We ran RPBE ΔSCF on r2SCAN+rVV10 geometries on a surface Ru atom (bonded to 9 Ru, and to N and C of the adsorbate; 0.1 Å above the adsorbate-free surface's top heavy atom) beside intact adsorbed imidazole on pristine ruthenium (0001) substrate (surface coverage 0.99 nm⁻²) (remark: its lab check passed, but had no case like this) and found that its core-level Ru 3d5/2 binding energy (from the Fermi level, calibrated to one measured line) is 279.82 eV and its core-level Ru 3d5/2 binding-energy shift (relative to the substrate's own line) is -0.18 eV.